Zr2Ir4SnSi (C2/m), SL with (m, n) = (2, 2) / PBEsol / volume per atom: 16.7 Å^3/atom
Mo3Cd (Pm-3n) / r2SCAN / volume per atom: 16.3 Å^3/atom
HfRuSi (P-6m2) / MS-B86bl / volume per atom: 15.8 Å^3/atom
Zr4Mn3Rh (P4/mmm) / r2SCAN / volume per atom: 18.4 Å^3/atom
MgCdTe2 (P4/mmm) / PBEsol / volume per atom: 26.5 Å^3/atom
BiSbNb2O8 (Cm), SL with (m, n) = (1, 1) / r2SCAN+rVV10 / volume per atom: 13.6 Å^3/atom
Hf2Ni8AgHg (P-4m2), SL with (m, n) = (1, 1) / PET-OMat-S (machine-learned potential) / volume per atom: 13.3 Å^3/atom
Pb4Cd2Se3S3 (Pmmn), SL with (m, n) = (2, 2) / PBEsol / volume per atom: 25.1 Å^3/atom